Computed values

Compound & System & Method & Remark & Triplet–singlet energy difference (positive when the singlet is lower) [eV] \\
\hline
m-Hf$_{0.5}$Zr$_{0.5}$O$_2$ (110) slab in vacuum (P21/c, 8 cation layers) & Hf planes alternating with Zr planes, NH$_3$ coverage: 3 per 38 Å² cell on each face & r2SCAN+rVV10 & not checked against measurements; rough & 4.6 \\